Task: estimate the HSE12 result for a neutral In vacancy defect (site 2 of 3) in intermetallic In$_5$Al (Cmmm, No. 65) (36-atom supercell).
Answer: density of states within about 0.4 eV of the Fermi level 0.384 states/eV per atom

Task: estimate the PBEsol result for the (110) surface of Ir2CoPt (P4mm) (3.8 Å film).
Answer: mean distance to the nearest neighbour 2.481 Å, distance between the film's outermost nuclei 1.925 Å and shortest distance between two atoms 2.430 Å

Q: What does TM give for a two-dimensional crystal of RhPoBr?
A: The ionization potential is 5.11 eV.

Q: What does MACE-MPA-0 (machine-learned potential) give for the (10$\bar{1}$0) surface plane of V$_2$WB$_6$ (vanadium tungsten boride) (P6/mmm, No. 191) (d$_{slab}$ = 18.1 Å)?
A: The surface energy is 3.04 J/m2.

Q: What does r2SCAN+rVV10 give for a neutral F vacancy defect in a sheet of YFBr$_2$ (36-atom supercell)?
A: The ionization potential is 4.40 eV.

Q: What does PET-OMAD-S (machine-learned potential) give for Al substituting for In (4-fold site) in In5S8 (I-4m2) (1 in 10)?
A: The substitution energy is -0.95 eV.

Task: estimate the vdW-DF2 result for a neutral S vacancy defect (next to 4 Cd) in MgCd$_5$S$_2$Se$_4$ (R3, No. 146) (24-atom supercell, referenced to the pure elements) (remark: doubtful: it includes the strain energy of another functional's geometry).
Answer: formation energy 1.85 eV

Q: What does PET-OMat-S (machine-learned potential) give for Rh2Pt (Pnma) (remark: without LO-TO splitting)?
A: The highest zone-center phonon is 212 cm-1.

Task: estimate the HSE06 result for a neutral native Si interstitial in ZrNi$_5$Si (zirconium nickel silicide) (P4/mmm, No. 123) (28-atom supercell).
Answer: density of states within about 0.4 eV of the Fermi level 0.330 states/eV per atom

Task: estimate the optPBE-vdW result for a neutral I vacancy (2-fold site) in AlBrI2 (Cm) (36-atom cell, from the pure elements) (remark: doubtful: it includes the strain energy of another functional's geometry).
Answer: formation energy 3.85 eV

Task: estimate the PET-MAD-S 1.6+D3(BJ) (machine-learned potential) result for NbS$_2$F$_2$ (P$\bar{1}$, No. 2).
Answer: bulk modulus 45 GPa

Q: What does r2SCAN give for In3Te (Pnma) (remark: doubtful)?
A: The density of states within about 0.4 eV of the Fermi level is 0.371 states/eV per atom.

Task: estimate the PBEsol result for the (11-20) surface of CuPt-ordered Ga2PAs (R3m) (3.9 Å film).
Answer: ionization potential 5.40 eV

Task: estimate the PBEsol result for KScSeTe (R3m, No. 160).
Answer: volume 28.2 Å³/atom

Task: estimate the HSE06 result for a neutral At vacancy defect (7-fold site) in BaH$_2$At (Cm, No. 8) (32-atom supercell) (remark: doubtful: it relaxed to a cell whose proportions differ from the given one's by over 8%).
Answer: calculated widest gap near the Fermi level 2.764 eV, calculated gap between filled and empty levels 0.999 eV, net spin moment of the cell 1 μB and largest spin moment on one atom 0.024 μB

Q: What does r2SCAN+rVV10 give for neutral Ge on the Si site (next to 6 Ni and 3 Pt) in Pt$_3$Ni$_5$GeSi$_3$ (Pm, No. 6) (24-atom supercell, referenced to the pure elements)?
A: The formation energy is 0.77 eV.

Task: estimate the PBEsol result for Cs2UI6 (P-3m1) (remark: doubtful: the run may have ended in a false, metastable or unconverged electronic or spin state).
Answer: density of states within about 0.2 eV of the Fermi level 1.186 states/eV per atom

Q: What does LDA give for TiNi4P2 (P42/mnm)?
A: The density of states within about 0.4 eV of the Fermi level is 0.772 states/eV per atom.

Task: estimate the HSE06 result for Ni$_8$SnAs$_2$ (nickel tin arsenide) (P$\bar{1}$, No. 2).
Answer: density of states within about 0.4 eV of the Fermi level 0.381 states/eV per atom

Q: What does rMS-RPBEl give for a neutral Hf vacancy defect in Ca$_3$YHf$_2$As$_6$ (calcium yttrium hafnium arsenide) (C2/m, No. 12) (36-atom supercell, referenced to the pure elements) (remark: doubtful: it includes the strain energy of another functional's geometry)?
A: The formation energy is 6.15 eV.

Q: What does r2SCAN-L give for intermetallic MgAu$_2$ZnAl (P3m1, No. 156)?
A: The density of states within about 0.4 eV of the Fermi level is 0.248 states/eV per atom.

Q: What does PBEsol give for Cr substituting for Mn in HfMnPd6 (P63/mmc) (16.7% Cr)?
A: The lattice constant a is 5.539 Å, the lattice constant c is 8.993 Å, the mean distance from the doped site to its 12 nearest neighbours is 2.753 Å and the change in volume per atom is -0.087 %.

Task: estimate the PBEsol result for Pd5CuGa6 (Cmmm).
Answer: lowest optical phonon at the zone centre (negative if imaginary) 14.23 cm⁻¹

Task: estimate the HSE06 result for Sb substituting for P in TaRhP (Pnma) (1 in 8).
Answer: density of states within about 0.4 eV of the Fermi level 0.378 states/eV per atom

Task: estimate the PBEsol+DMFT result for a N dopant on a B site (site 2 of 3) in HfFeB$_4$ (hafnium iron boride) (Cmmm, No. 65) (1 out of 16).
Answer: largest lasting moment of a d shell in the paramagnet 0.303 μB and largest instantaneous moment of a d shell 1.712 μB

Task: estimate the r2SCAN result for a neutral Co vacancy in Co4NiSi5 (P4/m) (30-atom cell) (remark: doubtful: the cell may not be fully relaxed).
Answer: density of states within about 0.4 eV of the Fermi level 0.400 states/eV per atom, spin polarisation near the Fermi level -7.38 %, net spin moment of the cell 2.457 μB and largest spin moment on one atom 0.515 μB

Q: What does TPSS give for a two-dimensional crystal of In$_2$AlGaS$_3$Se (remark: doubtful)?
A: The hole mass (harmonic mean over directions) is 3.279 m_e.

Q: What does r2SCAN give for a Zn dopant on a Co site (site 3 of 4) in intermetallic Ta$_2$Nb$_2$RuCo$_7$ (C2/m, No. 12) (1 out of 21) (remark: doubtful)?
A: The substitution energy is -2.86 eV.

Task: estimate the HSE06 result for the (10-10) surface of MgY3N (R-3c) (7.9 Å film) (remark: doubtful: it includes the strain energy of another functional's geometry).
Answer: surface energy 1.21 J/m2

Task: estimate the r2SCAN result for Sc$_4$Ni$_3$PtSe$_{14}$ (scandium nickel platinum selenide) (R$\bar{3}$m, No. 166).
Answer: formation energy -0.93 eV/atom

Q: What does HSE12s+SOC give for the (010) surface of Y3Ag2Si4 (C2/m) (6.3 Å film)?
A: The density of states within about 0.2 eV of the Fermi level is 0.352 states/eV per atom.

Task: estimate the r2SCAN result for Sc4CNSe2 (P2/m).
Answer: density of states within about 0.4 eV of the Fermi level 0.280 states/eV per atom